Simulation summary

TaNi5 intermetallic (space group No. 216)
functional: LDA
electronic density of states near the Fermi level (within about 0.4 eV): 0.909 states/eV per atom

Ti2PtPdIn2 intermetallic (space group No. 187), Ga atom occupying an In lattice site (next to 3 Pd, 2 Pt and 6 Ti), 1 in 12
functional: r²SCAN+SOC
electronic density of states near the Fermi level (within about 0.4 eV): 0.683 states/eV per atom

InBi intermetallic (space group No. 129), Zr atom occupying an In lattice site, 1 in 16
functional: r2SCAN
electronic density of states near the Fermi level (within about 0.4 eV): 0.412 states/eV per atom

Y8SbTe4Se3 (space group No. 166), neutral missing Y atom (next to 3 Se and 3 Te), 32-atom cell
functional: SOGGA11
electronic density of states near the Fermi level (within about 0.4 eV): 0.443 states/eV per atom

ScPtZn intermetallic (space group No. 189)
functional: HSE06
electronic density of states near the Fermi level (within about 0.4 eV): 0.555 states/eV per atom
isotropic shear modulus μ (Hill approximation): 23.45 GPa
E_Hill: 66.13 GPa
elastic constant C11: 161.5 GPa
elastic constant C12: 113.5 GPa
elastic constant C13: 111.5 GPa

calcium iron iridium oxide (Ca2FeIrO6) (space group No. 12)
functional: HSE06
remark: not the ground state
electronic density of states near the Fermi level (within about 0.4 eV): 0.045 states/eV per atom
spin polarization around the Fermi energy: -42.01 %
maximum local spin moment: 4.113 μB

TaW6Al (space group P4/mmm), Si substituting for Al, 1 in 4
functional: HSE06
electronic density of states near the Fermi level (within about 0.4 eV): 0.537 states/eV per atom

HfZr4C2N3 (space group No. 107)
functional: HSE06
electronic density of states near the Fermi level (within about 0.4 eV): 0.214 states/eV per atom